Calculated properties

crystal	symmetry	theory	average distance between Ag and its 2 nearest neighbours [Å]	average distance between Au and its 2 nearest neighbours [Å]
Ag<sub>3</sub>AuAs<sub>4</sub>O<sub>12</sub>	C2	PBE	2.209	2.034